compound  space group  system  theory  nearest-neighbor Pd-As distance (charge state +1) [Å]  off-center displacement of Pd (charge state +1) [Å]  nearest-neighbor Pd-As distance (charge state 0) [Å]  off-center displacement of Pd (charge state 0) [Å]  nearest-neighbor Pd-As distance (charge state -1) [Å]  off-center displacement of Pd (charge state -1) [Å]
InAl3As4  P-43m  Pd on Al's site, an ordered alloy  HSE06  2.45  0.08  2.44  0.16  2.48  0.05